Calculated properties

FeSi-type PdAl
functional: AM05
density of electronic states g(E) within roughly 0.4 eV on either side of the Fermi level: 0.275 states/eV per atom